Computed values

Crystal  Space group  Case  Functional  Remark  Result
Zn-doped Si (Fd-3m, 7.7×10²⁰ cm⁻³, 1.56 at.% substitutional Zn)  -  regularly spaced neutral dopants, constrained to the pristine r2SCAN cell, no SO coupling  TASK on r²SCAN geometries  not checked against measurements; the band is ill-defined at some k-points; the Fermi level is uncertain  Fermi level below the valence band edge 0.366 eV; Fermi level below the conduction band edge 1.156 eV
Pb2ZrTiO6  R3m  P on O's site, on the 9b site with 1 Zr + 1 Ti + 1 Pb neighbours at a mean 2.19 Å  HSE06  an unsure finite-size correction; the host's gap is unsure; not checked against measurements  transition level above valence band (+7/+3) 2.35 eV; transition level below conduction band (+7/+3) 1.56 eV
β-Si3N4(0001) with 6.0 Cl and 6.0 NH per nm²  -  etch step (*N)2(*NH)SiCl + HCl(g) → (*N)(*NH)SiCl2 + *NH (HCl breaking the Si-N back bond (to *N)), 1.50 nm² cell  rev-vdW-DF2//r²SCAN+rVV10  not checked against measurements; the product is barely a minimum  reaction energy (from the separated reactants to the product) 2.41 eV
AbbA BccB-to-AbbA CaaC sliding transition of a parallel GaSe-type AlSe bilayer  -  stacking listed bottom to top, anions in uppercase  LDA  not checked against measurements; the LDA lacks long-range dispersion  interlayer binding energy 8.23 meV/Å²
amorphous Al2O3 with fluorine, reconstructed  -  one impact of a neutral 35 eV Ar atom, incident along the surface normal, on a trajectory passing 1.32 Å from the F atom 0.7 Å above the top and 1.45 Å from the Al atom 0.5 Å below the top, substrate at 0 K  r²SCAN molecular dynamics  one trajectory, not a mean; a learned potential made the glass  greatest depth of the Ar (below the host's highest atom, negative above it) 0.87 Å; closest approach of the projectile to any Al atom 2.03 Å; closest approach of the projectile to any F atom 1.73 Å; closest approach of the projectile to any O atom 1.68 Å; greatest recoil energy of any of the slab's Al atoms 1.70 eV; greatest recoil energy of any of the slab's O atoms 9.26 eV
HfC  Fm-3m  nickel impurity atoms dissolved, Δμi ≤ 0 and vacancy E_f ≥ 0 as the only bounds on the rich limits, no limits from other compounds  optB86b-vdW on r²SCAN geometries  the same calculation in r2SCAN missed its lab check  equilibrium activation energy of diffusion by C vacancies, from its most stable site (Hf-rich) 2.97 eV; equilibrium activation energy of diffusion by C vacancies, from its most stable site (C-rich) 4.39 eV
ABC-type thermal ALD process Ru(EtBz)(CHD) → CH3CH2I → H2 for Ru on Ru(0001)  -  doses: 10 Pa for 2 s then 100 Pa for 10 s then 100 Pa for 10 s, with 5 s purges, PhEt: ethylbenzene, chd: 1,3-cyclohexadiene  a mean-field microkinetic model on r²SCAN+rVV10//rev-vdW-DF2 (worse than guessing on published processes)  this model missed its lab check; the model has no sink for the precursor's carbon, so any that stays limits growth; no growth of Ru, with solid C favoured; that may be false, as this functional puts deposition too far uphill  net Ru growth per cycle (200 °C) 0.00 atoms/nm²
zinc-blende InP  -  Cu_i, charge state +1, free-carrier scattering neglected, defect concentration 1 × 10²⁰ cm⁻³  HSE06 (partly with r²SCAN force constants) + T-matrix and Boltzmann transport  the same calculation in r2SCAN missed its lab check on dopants that give free carriers; the defect's scattering is probably a little low; rough, as it relaxed to another structure than r2SCAN's; that move may be an artifact of one k-point  reduction of the lattice thermal conductivity at 300 K 61 %
the reaction WBr* → W* + Br* on Si-terminated tetragonal WSi2(112) precovered with 14.5 Si per nm²  -  1.24 nm² cell  r²SCAN+rVV10//rev-vdW-DF2  the same calculation in rev-vdW-DF2 missed its lab check on clean surfaces' barriers; an adsorbed state may be short-lived; the barrier may be too high, as the path starts above the reactants' lowest state; the search may have missed a lower arrangement of the layer  reverse activation barrier from the separately adsorbed products 0.85 eV
gas-phase reaction between AlH(CH3)2 and SiHCl yielding the insertion product Al(SiH2Cl)(CH3)2  -  -  PW6B95-D3(BJ)//ωB97X-D3(BJ)  -  reaction enthalpy at 298 K -190.4 kJ/mol
amorphous oxide of In and Zn in the atomic ratio 1:2  -  O atom (neighbours In at 2.12 Å (which has 6 O), In at 2.18 Å (6 O), Zn at 2.20 Å (5 O), In at 2.28 Å (5 O)), quenched sample no. 6, free of defects, convolved with a 1 eV broadening function, energies calibrated on the observed peak of ZnO  r²SCAN with half a core hole  not checked against measurements; a learned potential made the glass  peak cross-section of the O K-edge absorption (1st of 4 peaks) 1.05 Mb; peak cross-section of the O K-edge absorption (2nd of 4 peaks) 0.81 Mb; peak cross-section of the O K-edge absorption (3rd of 4 peaks) 0.95 Mb; peak cross-section of the O K-edge absorption (4th of 4 peaks) 0.47 Mb
Ti5Si3  P6_3/mcm  Cr diffusion via vacancies, occupying the Ti lattice site, associated with a missing Ti atom  RPBE on r²SCAN geometries  the same calculation in r2SCAN missed its lab check  activation energy of diffusion at a fixed vacancy concentration 2.85 eV
initial complex of MoH3Cl with AlH3 on the gas-phase ligand-exchange pathway to MoH4 + AlH2Cl  -  triplet electronic state  ωB97M-V//ωB97X-D3(BJ)  not checked against measurements  enthalpy at 298 K relative to the separated reactants -161.2 kJ/mol
H2O2-mediated Y–O bond scission in the Y2O3 model cluster Y(OH)2(H2O)-OY(OH)2(H2O) in water without cleavage of the etchant's O–O bond  -  3 additional explicit waters, etchant concentration 1 mol/L, via initial coordination of the entering group to the metal  ωB97M-V/C-PCM//B3LYP-D4  this method missed its lab check; the change with temperature is unreliable; the metal has fewer neighbors than in many solids, so may react far more easily than its film; the metal may hold too few waters; ωB97M-V's barriers on metals are below measured ones; forms with a further bridge, which can be much lower, were left out  log10 of the Eyring rate per bond in s⁻¹ (80 °C, 1 mol/L of etchant) 3.6
hydroxylated (-111) surface of monoclinic ZrO2 with 4.5 bridging OH groups per nm²  -  Ga atom (in C2H6Ga; bonded to 2 C, and to 2 O of the surface) of the adsorbed product of the step O-H* + GaMe3 → O-GaMe2* + CH4, at a coverage of 0.75/nm²  r²SCAN on r²SCAN+rVV10 geometries  the product may have lower forms  Bader charge of Ga (ground state) 1.49 e; Bader charge of Ga (with the core hole, counting its charge) 1.81 e; adsorbate's gain of Bader electrons with the core hole (which overstates the charge transfer) 0.30
anatase TiO2(001) with 7.0 O nm⁻² substituted by S, starting from the clean surface  -  reaction O(surface) + H2S(g) → S(surface) + H2O(g), surface unit cell of 1.28 nm²  RPBE//r²SCAN+rVV10  not checked against measurements; the starting surface has a lower form  mean reaction energy (from 5.5 per nm² up to this coverage) 0.47 eV